| Formula | Symmetry | System | Method | Remark | Result |
|---|---|---|---|---|---|
| NiIr$_{2}$ | P$\bar{3}$m1, #164 | +1% uniaxial deformation along [11$\bar{2}$0] | PBEsol | - | mean density of states in a window of roughly ±0.2 eV centred on E$_{F}$ 1.310 states/eV per atom; avg. Fermi velocity v$_{F}$ 3.885 10⁵ m/s; largest atomic spin magnetic moment 0.033 Bohr magnetons; strain-induced change in total energy 2.041 meV per atom; tension-positive uniaxial stress 4.812 GPa |
| PtSn$_{2}$Zr$_{2}$S$_{10}$ | P$\bar{3}$m1, #164 | at a pressure of 1 GPa | r2SCAN+D3(BJ) | - | mean atomic volume 21.3 A^3/atom |
| CdNaPTe$_{4}$ | I$\bar{4}$, #82 | - | MACE-MPA-0 (machine-learned potential) | - | mean atomic volume 39.2 A^3/atom |
| LaGaSiN | P4/nmm | - | PBEsol | without LO-TO splitting | top zone-centre optical mode 814 1/cm |
| Co$_{2}$ZrP$_{2}$ | P$\bar{3}$m1, #164 | +3% uniaxial deformation along [11$\bar{2}$0] | r2SCAN | - | mean atomic volume 14.1 A^3/atom |
| AgPdLu$_{2}$ | P4/mmm, #123 | - | HSE03 | - | calculated band gap 0.00 eV |
| BeSr$_{3}$N$_{2}$O | P4/mmm, #123 | - | r2SCANh | - | calculated band gap 2.11 eV |
| Mg3HgTe4 | P-43m | - | PET-OMAD-S (machine-learned potential) | - | K$_{0}$ 39 GPa |
| Zn$_{4}$SSe$_{2}$Te | C2/m, #12 | - | HISS | - | mean atomic volume 19.7 A^3/atom |
| Y$_{2}$O$_{2}$ClBr | P4mm, #99 | - | HSE06 | doubtful: it relaxed to a cell whose proportions differ from the given one's by over 8% | mean atomic volume 20.5 A^3/atom |
| KCuH2 | C2/m | - | vdW-DF-cx | - | mean atomic volume 15.4 A^3/atom |
| WVP$_{2}$ | P$\bar{3}$m1, #164 | - | PET-OMat-S (machine-learned potential) | - | mean atomic volume 13.9 A^3/atom |